DFT results

β-gallium oxide (C2/m), lithium–silicon defect pair (Li_Ga–Si_Ga), charge 0, spin 1/2, on the Ga site with 4 O at a mean 1.84 Å and the Ga site with 4 O at a mean 1.84 Å, about C1 symmetry, nucleus: O with 3 Ga at 1.85 to 1.99 Å, 2.53 Å from the atom with the most spin; HSE06 hybrid DFT; smallest-magnitude principal value of the ¹⁷O hyperfine tensor -8.50 MHz; intermediate-magnitude principal value of the ¹⁷O hyperfine tensor -8.59 MHz; largest-magnitude principal value of the ¹⁷O hyperfine tensor -68.5 MHz; core-polarisation term of the isotropic ¹⁷O HFCC 16.9 MHz
α-quartz silica, gallium–magnesium defect pair (Ga_Si–Mg_Si), charge -1, atom: O with 1 O at 1.52 Å, 1 Ga at 1.97 Å and 1 Mg at 1.98 Å, 2.0 Å from the defect; r2SCAN ΔSCF (remark: such values missed their lab check); initial-state O 1s binding-energy shift with respect to the pristine crystal 0.97 eV
rhombohedral barium titanate, palladium substitutional on titanium; r2SCAN with HSE06 band edges (remark: a charge may not be stable); zero-phonon line for hole capture in charge state -1 2.08 eV; lattice reorganization energy λ (h⁺ capture, initial q = -1) 0.84 eV; mean phonon energy of the q → q + 1 hole-capture transition with q = -1 68 meV; Huang–Rhys factor S (lower bound, hole capture, q = -1) 12.4; crossing-point barrier for nonradiative multiphonon hole capture by the center in charge state -1 0.46 eV; emission linewidth at room temperature for hole capture by the -1 charge state 0.60 eV
the reaction Rh(C2H4)2(acac)* → Rh(CH3C(O)CHC(CH2)O)(C2H4)2* + H* on Rh(211) precovered with 11.2 B per nm², 1.78 nm² cell, acac: acetylacetonate; harmonic transition-state theory on rev-vdW-DF2 (remark: this method missed its lab check on clean surfaces' barriers; may be too fast, as any rise to the separated fragments isn't counted); log10(kf/s⁻¹) at 200 °C 7.3; log10(kf/s⁻¹) at 300 °C 8.3; log10(kf/s⁻¹) at 400 °C 9.0; log10 of the reactive uptake coefficient per gas-surface collision at T = 300 °C 0.0